Computed values

Task: estimate the harmonic transition-state theory on RPBE//rev-vdW-DF2 result for the decomposition step of surface-bound cyclic C(CH2)CHCHCHCHCH to cyclic C(CH)CHCHCHCHCH plus adsorbed H on Mo(110).
Answer: log₁₀ of the forward rate constant k_f (s⁻¹) at 200 °C 5.2, log₁₀ of the forward rate constant k_f (s⁻¹) at 300 °C 6.6, log₁₀ of the forward rate constant k_f (s⁻¹) at 400 °C 7.6 and log10 of the site-normalized backward rate constant in s⁻¹ at unit coverages, 300 °C 5.4

Task: estimate the harmonic transition-state theory on r2SCAN+rVV10//rev-vdW-DF2 result for *CH3CH(CH3)OH → *CH3CH(CH2)OH + *H over Ru(0001) (remark: the same calculation in rev-vdW-DF2 missed its lab check on barriers).
Answer: log₁₀ of the forward rate constant k_f (s⁻¹) at 200 °C 7.5, log₁₀ of the forward rate constant k_f (s⁻¹) at 300 °C 8.3, log₁₀ of the forward rate constant k_f (s⁻¹) at 400 °C 8.9, log10 of the site-normalized backward rate constant in s⁻¹ at unit coverages, 300 °C 5.1 and log10 of the reaction probability per incident gas molecule at 300 °C 0.0